First-principles data

The (100) surface of TiPdSi2 (Pmn21) (3.9 Å film) was studied in PET-MAD-S 1.6 (machine-learned potential), where its surface formation energy equals 1.39 J m-2. The (10-10) surface of anti-CdI2-type OTi2 (12.9 Å film) was studied in SevenNet-l3i5 (machine-learned potential), where its surface formation energy equals 1.51 J m-2. WMoO6 (Pm) was studied in HSE06@PBE, where its theoretical band gap equals 2.96 eV. Within DFT-HSE06, a two-dimensional crystal of orthorhombic Al2I2P2Zn (Fmm2) (2 layers) (remark: doubtful: the k-points may have missed a band edge, or a crossing of bands) is found to have a valence band maximum below the vacuum level of 5.46 eV. A two-dimensional crystal of monoclinic SSe3W2 (Cm) (1 layer) was studied in DFT (LDA) (remark: doubtful: it includes the strain energy of another functional's geometry), where its formation energy from the elements equals -0.66 eV/atom. orthorhombic Hf2NScZr (Cmcm) was studied in PET-OMat-S (machine-learned potential), where its formation energy from the elements equals -0.73 eV/atom. Within DFT-PBE, an O dopant on a N site (ON) (next to 3 Hf and 3 Zr) in rhombohedral CHf2N3Zr2 (R-3m) (1 in 12) is found to have a DOS within ~0.4 eV of EF of 0.284 states/eV per atom. The (010) surface of monoclinic AlCu3 (P21/m) (8.1 Å film) was studied in EAM (force field), where its surface formation energy equals 1.50 J m-2.